DFT results

Task: estimate the HISS result for the P_{N} defect in β-silicon nitride (space group P63/m) (N site with 3 Si ligands, mean bond length 1.73 Å, net spin moment 0 μB when the charge is +2 and 1 μB when it is +1) (remark: one charge is never the lowest (negative U); such barriers missed their lab check, and real ones can be far lower).
Answer: ΔE_b for e⁻ capture (Marcus), initial charge state +2 0.73 eV, hole capture barrier E_b (classical, CCD, initial charge state q = +1) 0.03 eV and ΔE_b for h⁺ capture (Marcus), initial charge state +1 0.00 eV

Q: What does r²SCAN give for Y on Si's site in zinc-blende SiGe (space group F-43m) (an ordered alloy, net spin 1 μB at charge 0 and 0 μB at charge -1) (remark: such barriers missed their lab check, and real ones can be far lower)?
A: The ΔE_b for h⁺ capture (Marcus), initial charge state -1 is 0.00 eV.

Q: What does r²SCAN give for interstitial Pt in 4H-SiC (space group P63mc) (net spin 0 μB at charge 0 and 1 μB at charge -1) (remark: from an extrapolated curve; such barriers missed their lab check, and real ones can be far lower)?
A: The ΔE_b for e⁻ capture (Marcus), initial charge state 0 is 0.05 eV and the ΔE_b for h⁺ capture (Marcus), initial charge state -1 is 1.07 eV.

Task: estimate the HISS result for C on O's site in monoclinic HfO2 (space group P21/c) (on the O site with 3 Hf neighbours at a mean 2.08 Å, net spin 1 μB at charge +1 and 0 μB at charge 0, in a metastable form at charge 0) (remark: it has rearranged away from the named sites; one charge is never the lowest (negative U); the carrier changes its orbital on the way; the host also self-traps holes; such barriers missed their lab check, and real ones can be far lower).
Answer: ΔE_b for h⁺ capture (Marcus), initial charge state 0 1.14 eV

Task: estimate the HISS result for interstitial Au in diamond cubic Si (space group Fd-3m) (net spin 1 μB at charge 0 and 0 μB at charge -1, in a metastable form at charge 0) (remark: one charge is never the lowest (negative U); the carrier changes its orbital on the way; one vibration describes it poorly; from an extrapolated curve; such barriers missed their lab check, and real ones can be far lower).
Answer: ΔE_b for e⁻ capture (Marcus), initial charge state 0 0.01 eV

Task: estimate the HISS result for the Si_{N} defect in wurtzite gallium nitride (μ_tot(q = +2) = 1 μB, μ_tot(q = +1) = 2 μB, q = +1 in a metastable atomic configuration) (remark: it has rearranged away from the named sites; one charge is never the lowest (negative U); the same atoms are lower as another defect; such barriers missed their lab check, and real ones can be far lower).
Answer: ΔE_b for e⁻ capture (Marcus), initial charge state +2 0.03 eV and ΔE_b for h⁺ capture (Marcus), initial charge state +1 1.08 eV

Task: estimate the DD-r2SCAN result for the Ru_{Al} defect in alpha-alumina (μ_tot(q = -1) = 0 μB, μ_tot(q = -2) = 1 μB) (remark: one charge is never the lowest (negative U); the carrier changes its orbital on the way; such barriers missed their lab check, and real ones can be far lower).
Answer: ΔE_b for e⁻ capture (Marcus), initial charge state -1 0.03 eV

Q: What does HSE give for the Fe_{i} defect in low quartz (silica) (μ_tot(q = 0) = 4 μB, μ_tot(q = -1) = 3 μB) (remark: the carrier changes its orbital on the way; one vibration describes it poorly; such barriers missed their lab check, and real ones can be far lower)?
A: The ΔE_b for e⁻ capture (Marcus), initial charge state 0 is 0.00 eV.

Task: estimate the r²SCAN result for the Ti_{Ge} defect in germanium-I (μ_tot(q = -1) = 1 μB, μ_tot(q = -2) = 2 μB, q = -1 in a metastable atomic configuration) (remark: it has rearranged away from the named sites; a lower state was found; one charge would lose its carrier to a band; the carrier changes its orbital on the way; this level is far from its measurements; such barriers missed their lab check, and real ones can be far lower).
Answer: ΔE_b for e⁻ capture (Marcus), initial charge state -1 0.39 eV and ΔE_b for h⁺ capture (Marcus), initial charge state -2 1.98 eV

Q: What does HSE give for the W_{In} defect in InGaZnO4 (IGZO) (space group P2/m) (cation-ordered structure, In site coordinated by 6 O, average distance 2.19 Å, total magnetic moment 1 μB for q = +2 and 2 μB for q = +1) (remark: from an extrapolated curve; such barriers missed their lab check, and real ones can be far lower)?
A: The ΔE_b for e⁻ capture (Marcus), initial charge state +2 is 0.07 eV and the ΔE_b for h⁺ capture (Marcus), initial charge state +1 is 0.76 eV.

Q: What does HSE give for Ca on Al's site in wurtzite AlN (space group P63mc) (net spin 2 μB at charge +1 and 1 μB at charge 0) (remark: the carrier changes its orbital on the way; such barriers missed their lab check, and real ones can be far lower)?
A: The ΔE_b for h⁺ capture (Marcus), initial charge state 0 is 0.02 eV.

Q: What does HSE give for the Mg_{Hf} defect in HfZrO4 (HZO) (space group Pc) (μ_tot(q = -1) = 1 μB, μ_tot(q = -2) = 0 μB) (remark: one charge is never the lowest (negative U); from an extrapolated curve; such barriers missed their lab check, and real ones can be far lower)?
A: The ΔE_b for e⁻ capture (Marcus), initial charge state -1 is 1.96 eV.